## ordered Mo0.75W0.25Te2 (Imm2, orthorhombic), [100] axis strained uniaxially by -0.8%
r2SCAN+rVV10 results
remark: doubtful
mean electron mass: 0.50 m_e

## Be2Zn5S5Se2 (R3m, rhombohedral)
r2SCAN results
mean electron mass: 0.21 m_e

## Ag2CuF4 (Cmce)
r2SCAN results
remark: doubtful
mean electron mass: 0.52 m_e

## C2H8ZnN2O4Te2 (P21/c, monoclinic), under 8 GPa pressure
r2SCAN+rVV10 results
remark: doubtful
mean electron mass: 0.89 m_e

## Ba2GaTaO6 (Fm-3m)
PBEsol results
remark: doubtful
mean electron mass: 1.14 m_e

## Yb4Sb2O (I4/mmm, tetragonal), in the Yb4As2O lattice
r2SCAN results
mean electron mass: 0.12 m_e

## ScBiS3 (R3c, rhombohedral), biaxial ε∥ = +1%, (0001) plane
HSE06 results
remark: doubtful
mean electron mass: 0.60 m_e

## CO2-III (Cmce), at 2 GPa
r2SCAN+D3(BJ) results
mean electron mass: 0.74 m_e